KRb4CuO2Se (space group P4/mmm)
functional: DFT (PBEsol)
remark: doubtful
mean electronic dielectric constant ε_∞: 3.383
long-wavelength index of refraction (isotropic average): 1.839

HfWO4 (space group I41md)
functional: r2SCAN meta-GGA
atomic volume: 11.9 Å³/atom

CdAl4Sb4Te (space group R3m)
functional: optB86b-vdW
hole effective mass m_h* harmonically averaged over directions: 0.182 m₀

Cd3HgZn2Te5Se (space group Cm)
functional: PET-OMat-S (machine-learned potential)
formation energy from the elements: -0.43 eV per atom

aluminium niobate (AlNbO4) (space group Pnc2)
functional: HSE06 hybrid DFT
atomic volume: 10.0 Å³/atom

Cs2SrF4 (space group I4/mmm), +0.5% biaxial strain in the (001) plane
functional: r2SCAN meta-GGA
calculated band gap: 6.46 eV

BaMgSe2 (space group Pmmn)
functional: HSE06 hybrid DFT
ρ_calc: 4.604 g cm⁻³
mean distance to the closest neighbouring atom: 2.763 Å
cell parameter a: 4.382 Å
lattice parameter b: 5.295 Å
c: 9.937 Å
mean nearest-neighbour distance of Se: 2.625 Å

Ba3SrTa2Se9 (space group P-3m1)
functional: r2SCAN meta-GGA
hole effective mass m_h* harmonically averaged over directions: 0.624 m₀